When Hg substituting for Sn (Hg$_{\mathrm{Sn}}$) in tetragonal rutile O$_{2}$Sn (charge 0, spin 1, about D2h symmetry, nucleus: Sn with 6 O at 2.04 to 2.07 Å, 3.23 Å from the atom with the most spin, mean of 2 alike) is calculated with DD-PBE0 on HSE06 geometries (remark: the isotropic part lacks core polarization), the isotropic ¹¹⁹Sn hyperfine coupling a is 128 MHz and the axial ¹¹⁹Sn hyperfine coupling b (A∥ = a + 2b) is -1.43 MHz.